Within r2SCAN, HfMgNd2O6 (space group P2_1/c, #14) is found to have a volume of 12.8 A^3/atom.
NiGeSi2P4 (space group I-42m, #121) was studied in r2SCAN, where its net magnetization equals 0.00 Bohr magnetons per atom.
SnPbK2Br2Cl4 (space group P2_1/c, #14) was studied in r2SCAN+rVV10, where its rigidity modulus equals 8 GPa and its elastic modulus (E) equals 22 GPa.
Pt8CsSi8 (space group P4/m, #83) was studied in r2SCAN, where its volumetric mass density equals 9.77 g/cm^3, its E_hull (compound itself excluded from the hull) equals 42 meV per atom, its atomization energy per atom equals 5.55 eV per atom and its total density of states (TDOS) at EF equals 0.18 per eV per atom.
Within r2SCAN+U+rVV10, a (001)-oriented CuSiO3 surface (space group Pmma, #51) is found to have a surface energy σ of 0.33 J m-2.
Within r2SCAN, Sn19Mn18Sc3 (space group P6/mmm, #191) is found to have a volumetric mass density of 7.08 g/cm^3, an E_hull (compound itself excluded from the hull) of 63 meV per atom, an atomization energy per atom of 3.39 eV per atom and a total density of states (TDOS) at EF of 0.61 per eV per atom.
Within r2SCAN, a (103)-oriented Re2V surface (space group I4/mmm, #139) is found to have a surface energy σ of 3.34 J m-2.
Within r2SCAN, IrRu (space group P4/nmm, #129) is found to have a volume of 13.9 A^3/atom.
Within r2SCAN+rVV10, Hf2YRbO6 (space group P2_1/c, #14) is found to have a rigidity modulus of 55 GPa and an elastic modulus (E) of 141 GPa.
Within r2SCAN, TiZrSi3Se (space group Cmcm, #63) is found to have a net magnetization of 0.00 Bohr magnetons per atom.
Within r2SCAN, Lu7RhGe4O20 (space group P1) is found to have a volume of 13.1 A^3/atom.
Within r2SCAN+rVV10, CdPb2S3 (space group P2_1/m, #11) is found to have a bulk elastic modulus of 66 GPa.
La8Cs3Ge7Se9 (space group Cm, #8) was studied in r2SCAN, where its volumetric mass density equals 5.16 g/cm^3, its E_hull (compound itself excluded from the hull) equals 121 meV per atom, its atomization energy per atom equals 4.59 eV per atom and its total density of states (TDOS) at EF equals 0.33 per eV per atom.
Within r2SCAN, FeMoTi2 (space group Fm-3m, #225) (remark: the magnetic order is undecided) is found to have a highest magnetic moment on any atom of 2.11 μ_B, a saturation magnetization of 0.25 T, a modulus of the electron spin polarization P(EF) of 48 % and a min(E_non-FM) − EFM of 1 meV per magnetic atom.
a (0001)-oriented Sn2Hf6ScN6 surface (space group R-3m, #166) was studied in r2SCAN, where its surface energy σ equals 0.35 J m-2.
A Sb-on-Te substitution in antifluorite Li2Te was studied in the study of a defect (r2SCAN+rVV10, against HSE06's band edges), where its defect formation energy for a midgap Fermi level, minimized over the allowed atomic chemical potentials equals 0.64 eV.